Calculated properties

[DFT-r2SCAN] amorphous In-Zn-O with In:Zn = 1:3, Zn atom (bonded to 4 O; 2.56 Å from the defect) at an O vacancy holding two H (charge +2; as one H on metal and a hydroxyl; the missing O was bonded to 4 Zn; nearest metals Zn at 1.9 Å, Zn at 1.9 Å, Zn at 2.1 Å, Zn at 3.2 Å and Zn at 3.4 Å) (remark: such values missed their lab check; a learned potential made the glass): electric quadrupole interaction constant C_Q(⁶⁷Zn) = 13.6 MHz, asymmetry parameter of the nuclear quadrupole interaction = 0.42
[LAK on r2SCAN geometries] amorphous Ga-Zn-O with Ga:Zn = 1:5, Zn atom (bonded to 4 O; 2.57 Å from the defect) at an O vacancy (charge +2; the missing O was bonded to 4 Zn; nearest metals Zn at 2.3 Å, Zn at 2.4 Å, Zn at 2.6 Å, Zn at 3.3 Å and Zn at 3.4 Å) (remark: such values missed their lab check; a learned potential made the glass): electric quadrupole interaction constant C_Q(⁶⁷Zn) = 35.6 MHz
[DFT-r2SCAN] non-crystalline In–Ga–Zn oxide with [In]:[Ga]:[Zn] = 1:1:2, Zn atom (bonded to 4 O and 1 H; to 4 O without the defect; 1.75 Å from the defect) at an O vacancy holding one H (charge -1; as H on metal; the missing O was bonded to 1 Ga and 2 Zn; nearest metals Zn at 1.6 Å, Ga at 1.7 Å, Zn at 2.1 Å, Zn at 3.2 Å and Ga at 3.3 Å) (remark: such values missed their lab check; a learned potential made the glass; it may ionize in a larger cell; metals trap two of the electrons, and in HSE06 such forms are almost never as stable as charge +1): electric quadrupole interaction constant C_Q(⁶⁷Zn) = -8.1 MHz, asymmetry parameter of the nuclear quadrupole interaction = 0.85
[LAK on r2SCAN geometries] amorphous In-Zn-O with In:Zn = 1:2, Zn atom (bonded to 4 O at 1.88 to 2.11 Å), melt-quench model no. 3, without defects (remark: such values missed their lab check; a learned potential made the glass): electric quadrupole interaction constant C_Q(⁶⁷Zn) = -26.6 MHz
[DFT-r2SCAN] non-crystalline In–Ga–Zn oxide with [In]:[Ga]:[Zn] = 2:1:2, Zn atom (bonded to 4 O; 2.61 Å from the defect) at an O vacancy holding one H (charge +1; as H on metal; the missing O was bonded to 2 In and 1 Zn; nearest metals In at 2.1 Å, Zn at 2.5 Å, Zn at 2.6 Å, In at 2.7 Å and Zn at 3.2 Å) (remark: such values missed their lab check; a learned potential made the glass): electric quadrupole interaction constant C_Q(⁶⁷Zn) = -17.6 MHz, asymmetry parameter of the nuclear quadrupole interaction = 0.87
[LAK on r2SCAN geometries] amorphous In-Zn-O with In:Zn = 1:1, Zn atom (bonded to 4 O at 1.91 to 2.01 Å), melt-quench model no. 5, without defects (remark: such values missed their lab check; a learned potential made the glass; the sign means little, as η is near 1): electric quadrupole interaction constant C_Q(⁶⁷Zn) = -13.9 MHz
[DFT-r2SCAN] non-crystalline In–Ga–Zn oxide with [In]:[Ga]:[Zn] = 2:1:3, Zn atom (bonded to 4 O; 3.21 Å from the defect) at two interstitial H from a split H2 (charge 0; as one H on metal and a hydroxyl; the metals nearest to either H are Zn at 1.7 Å, Zn at 1.8 Å, Zn at 2.2 Å, In at 2.6 Å and In at 2.8 Å) (remark: such values missed their lab check; a learned potential made the glass): electric quadrupole interaction constant C_Q(⁶⁷Zn) = 18.9 MHz, asymmetry parameter of the nuclear quadrupole interaction = 0.80
[DFT-r2SCAN] non-crystalline InGaZnO4, Zn atom (bonded to 5 O; to 4 O without the defect; 3.17 Å from the defect) at an O vacancy holding one H (charge -1; as H on metal; the missing O was bonded to 2 Ga and 1 Zn; nearest metals Ga at 1.4 Å, Zn at 1.9 Å, Ga at 2.3 Å, Ga at 3.0 Å and Zn at 3.4 Å) (remark: such values missed their lab check; a learned potential made the glass; it may ionize in a larger cell; metals trap two of the electrons, and in HSE06 such forms are almost never as stable as charge +1): electric quadrupole interaction constant C_Q(⁶⁷Zn) = 20.4 MHz, asymmetry parameter of the nuclear quadrupole interaction = 0.54
[LAK on r2SCAN geometries] amorphous In-Ga-Zn oxide (In:Ga:Zn = 5:1:6), Zn atom (bonded to 4 O; to 5 O without the defect; 2.62 Å from the defect) at interstitial H (charge -1; as H on metal; nearest metals Zn at 1.6 Å, In at 2.0 Å, Zn at 2.4 Å, Zn at 2.6 Å and Zn at 3.2 Å) (remark: such values missed their lab check; a learned potential made the glass; usually not the lowest form at this charge; includes a lasting rearrangement of the glass): electric quadrupole interaction constant C_Q(⁶⁷Zn) = 15.0 MHz
[LAK on r2SCAN geometries] non-crystalline In–Ga–Zn oxide with [In]:[Ga]:[Zn] = 1:3:2, Zn atom (bonded to 5 O; 3.40 Å from the defect) at interstitial H (charge -1; as H on metal; nearest metals Ga at 1.8 Å, In at 2.1 Å, Ga at 2.5 Å, Zn at 2.6 Å and Ga at 2.6 Å) (remark: such values missed their lab check; a learned potential made the glass; usually not the lowest form at this charge): electric quadrupole interaction constant C_Q(⁶⁷Zn) = 24.6 MHz
[DFT-r2SCAN] amorphous Ga-Zn oxide (Ga:Zn = 1:2), Zn atom (bonded to 4 O; 3.84 Å from the defect) at an O vacancy holding one H (charge -1; as H on metal; the missing O was bonded to 1 Ga and 2 Zn; nearest metals Zn at 1.3 Å, Zn at 2.0 Å, Ga at 2.7 Å, Ga at 3.2 Å and Ga at 3.4 Å) (remark: such values missed their lab check; a learned potential made the glass; metals trap two of the electrons, and in HSE06 such forms are almost never as stable as charge +1): electric quadrupole interaction constant C_Q(⁶⁷Zn) = 26.6 MHz, asymmetry parameter of the nuclear quadrupole interaction = 0.38
[LAK on r2SCAN geometries] amorphous Ga-Zn oxide (Ga:Zn = 2:1), Zn atom (bonded to 5 O at 1.94 to 2.50 Å), defect-free, quenched sample 5 (remark: such values missed their lab check; a learned potential made the glass): electric quadrupole interaction constant C_Q(⁶⁷Zn) = 25.6 MHz
[r2SCAN with semicore states] non-crystalline In–Ga–Zn oxide with [In]:[Ga]:[Zn] = 1:2:1, Zn atom (bonded to 4 O at 1.93 to 1.98 Å) (the lower in coupling of 2 such), melt-quench model no. 7, without defects (remark: such values missed their lab check; a learned potential made the glass): electric quadrupole interaction constant C_Q(⁶⁷Zn) = -14.3 MHz
[DFT-r2SCAN] amorphous Ga-Zn oxide (Ga:Zn = 5:1), Zn atom (bonded to 4 O; 3.44 Å from the defect) at interstitial H (charge -1; as a hydroxyl; nearest metals Ga at 2.4 Å, Ga at 2.5 Å, Ga at 2.5 Å, Ga at 2.7 Å and Ga at 2.9 Å) (remark: such values missed their lab check; a learned potential made the glass; metals trap two of the electrons; includes a lasting rearrangement of the glass): electric quadrupole interaction constant C_Q(⁶⁷Zn) = 17.3 MHz, asymmetry parameter of the nuclear quadrupole interaction = 0.77
[HSE06 on r2SCAN geometries] non-crystalline In–Ga–Zn oxide with [In]:[Ga]:[Zn] = 1:3:6, Zn atom (bonded to 3 O and 1 H; to 5 O without the defect; 1.73 Å from the defect) at an O vacancy holding one H (charge -1; as H on metal; the missing O was bonded to 1 Ga and 3 Zn; nearest metals Zn at 1.9 Å, Zn at 2.0 Å, Ga at 2.1 Å, Zn at 2.7 Å and Ga at 2.8 Å) (remark: such values missed their lab check; a learned potential made the glass; metals trap two of the electrons, and in HSE06 such forms are almost never as stable as charge +1): electric quadrupole interaction constant C_Q(⁶⁷Zn) = -21.9 MHz
[HSE06 on r2SCAN geometries] non-crystalline In–Ga–Zn oxide with [In]:[Ga]:[Zn] = 10:1:1, Zn atom (bonded to 4 O; 3.76 Å from the defect) at an O vacancy holding one H (charge -1; as H on metal; the missing O was bonded to 4 In; nearest metals In at 2.0 Å, In at 2.4 Å, Zn at 2.6 Å, In at 2.8 Å and In at 2.8 Å) (remark: such values missed their lab check; a learned potential made the glass; it may ionize in a larger cell; metals trap two of the electrons, and in HSE06 such forms are almost never as stable as charge +1; includes a lasting rearrangement of the glass; the sign means little, as η is near 1): electric quadrupole interaction constant C_Q(⁶⁷Zn) = -6.2 MHz
[r2SCAN with semicore states] amorphous In-Ga-Zn oxide (In:Ga:Zn = 3:1:1), Zn atom (bonded to 6 O at 2.00 to 2.39 Å), defect-free, quenched sample 8 (remark: such values missed their lab check; a learned potential made the glass): electric quadrupole interaction constant C_Q(⁶⁷Zn) = -17.6 MHz
[HSE06 on r2SCAN geometries] non-crystalline In–Ga–Zn oxide with [In]:[Ga]:[Zn] = 2:3:1, Zn atom (bonded to 4 O; 3.23 Å from the defect) at interstitial H (charge -1; as a hydroxyl; nearest metals Ga at 2.5 Å, In at 2.7 Å, Ga at 2.9 Å, In at 2.9 Å and Ga at 3.1 Å) (remark: such values missed their lab check; a learned potential made the glass; metals trap two of the electrons, and in HSE06 such forms are almost never as stable as charge +1): electric quadrupole interaction constant C_Q(⁶⁷Zn) = 19.3 MHz
[LAK on r2SCAN geometries] non-crystalline In–Ga–Zn oxide with [In]:[Ga]:[Zn] = 1:1:4, Zn atom (bonded to 4 O; 3.71 Å from the defect) at an O vacancy with one H 3.4 Å away (charge -1; as H on metal; the missing O was bonded to 1 Ga and 2 Zn; the metals nearest to the vacant site are Zn at 1.6 Å, Zn at 1.7 Å, Zn at 2.1 Å, Zn at 2.2 Å and Zn at 3.3 Å) (remark: such values missed their lab check; a learned potential made the glass; it may ionize in a larger cell; metals trap two of the electrons, and in HSE06 such forms are almost never as stable as charge +1; includes a lasting rearrangement of the glass): electric quadrupole interaction constant C_Q(⁶⁷Zn) = -22.7 MHz
[HSE06 on r2SCAN geometries] amorphous In-Zn-O with In:Zn = 5:1, Zn atom (bonded to 5 O; 3.54 Å from the defect) at an O vacancy holding one H (charge -1; as H on metal; the missing O was bonded to 3 In; nearest metals In at 1.9 Å, In at 2.0 Å, In at 3.4 Å, In at 3.5 Å and Zn at 3.5 Å) (remark: such values missed their lab check; a learned potential made the glass; it may ionize in a larger cell; metals trap two of the electrons, and in HSE06 such forms are almost never as stable as charge +1): electric quadrupole interaction constant C_Q(⁶⁷Zn) = -25.7 MHz
[LAK on r2SCAN geometries] amorphous In-Zn-O with In:Zn = 1:5, Zn atom (bonded to 4 O; 3.75 Å from the defect) at interstitial H (charge -1; as a hydroxyl; nearest metals Zn at 2.3 Å, Zn at 2.5 Å, Zn at 2.5 Å, Zn at 2.5 Å and In at 2.8 Å) (remark: such values missed their lab check; a learned potential made the glass; it may ionize in a larger cell; metals trap two of the electrons, and in HSE06 such forms are almost never as stable as charge +1; includes a lasting rearrangement of the glass): electric quadrupole interaction constant C_Q(⁶⁷Zn) = -12.4 MHz
[r2SCAN with semicore states] amorphous Ga-Zn-O with Ga:Zn = 1:1, Zn atom (bonded to 4 O at 1.92 to 1.99 Å), melt-quench model no. 5, without defects (remark: such values missed their lab check; a learned potential made the glass): electric quadrupole interaction constant C_Q(⁶⁷Zn) = 21.3 MHz
[HSE06 on r2SCAN geometries] non-crystalline In–Ga–Zn oxide with [In]:[Ga]:[Zn] = 3:1:2, Zn atom (bonded to 4 O; 3.67 Å from the defect) at an O vacancy holding one H (charge -1; as H on metal; the missing O was bonded to 3 In; nearest metals In at 1.9 Å, In at 2.2 Å, In at 2.2 Å, Zn at 3.5 Å and Zn at 3.5 Å) (remark: such values missed their lab check; a learned potential made the glass; it may ionize in a larger cell; metals trap two of the electrons, and in HSE06 such forms are almost never as stable as charge +1; includes a lasting rearrangement of the glass): electric quadrupole interaction constant C_Q(⁶⁷Zn) = -17.9 MHz
[HSE06 on r2SCAN geometries] amorphous In-Zn-O with In:Zn = 2:1, Zn atom (neighbours O at 1.89, 2.00, 2.23 and 2.30 Å; H at 1.74 Å; nearest metal In at 3.11 Å; 1.74 Å from the defect) at an O vacancy holding one H (charge +1; as H on metal; the missing O was bonded to 4 In and 1 Zn; nearest metals Zn at 2.1 Å, In at 2.3 Å, In at 2.3 Å, In at 2.5 Å and In at 2.7 Å) (remark: such values missed their lab check; a learned potential made the glass): electric quadrupole interaction constant C_Q(⁶⁷Zn) = -28.6 MHz, asymmetry parameter of the nuclear quadrupole interaction = 0.62
[DFT-r2SCAN] non-crystalline In–Ga–Zn oxide with [In]:[Ga]:[Zn] = 4:2:3, Zn atom (bonded to 4 O; 3.52 Å from the defect) at an O vacancy with one H 2.2 Å away (charge -1; as H on metal; the missing O was bonded to 2 In and 2 Ga; the metals nearest to the vacant site are In at 1.5 Å, Zn at 1.7 Å, In at 2.3 Å, Ga at 2.8 Å and Ga at 3.7 Å) (remark: such values missed their lab check; a learned potential made the glass; metals trap two of the electrons, and in HSE06 such forms are almost never as stable as charge +1): electric quadrupole interaction constant C_Q(⁶⁷Zn) = -21.7 MHz, asymmetry parameter of the nuclear quadrupole interaction = 0.80
[LAK on r2SCAN geometries] non-crystalline In–Ga–Zn oxide with [In]:[Ga]:[Zn] = 5:1:3, Zn atom (bonded to 4 O at 1.93 to 2.04 Å), melt-quench model no. 6, without defects (remark: such values missed their lab check; a learned potential made the glass): electric quadrupole interaction constant C_Q(⁶⁷Zn) = 20.6 MHz